Calculated properties

| Formula | Case | Method | Remark | Smallest-magnitude principal value of the ¹³C hyperfine tensor [MHz] | Middle principal component of the carbon-13 HFC tensor (ordered by magnitude) [MHz] | Principal ¹³C hyperfine coupling constant of largest magnitude [MHz] | Core spin-polarisation contribution to the ¹³C Fermi contact term [MHz] |
|---|---|---|---|---|---|---|---|
| 4H-carborundum | Cu at the Si position (Cu_Si), 4H polytype, charge -1, spin 1, on the hexagonal site of Si, about C3v symmetry, nucleus: C with 4 Si at 1.88 to 1.89 Å, 4.8 Å from the atom with the most spin, mean of 3 alike | HSE06 | not fully relaxed | 1.67 | 1.77 | 4.39 | -0.80 |